Simulation summary

| Formula | Symmetry | System | Theory | Mean density of states in a window of roughly ±0.2 eV centred on EF [states/eV per atom] |
|---|---|---|---|---|
| HfNbO4 | I-4m2 | at 16 GPa | SCAN | 0.558 |